{"formula": "CCCH2CC(O)O* → CCH2CC(O)O* + C* on Ir(100)", "xc": "harmonic transition-state theory on rev-vdW-DF2", "remark": "this method missed its lab check on barriers", "log10 of the forward rate coefficient in s⁻¹ at 200 °C": 4.7, "log10 of the forward rate coefficient in s⁻¹ at 300 °C": 6.2, "log10 of the forward rate coefficient in s⁻¹ at 400 °C": 7.2, "common logarithm of the rate constant of the back reaction in s⁻¹ per site, at 300 °C and unit coverages": 0.9}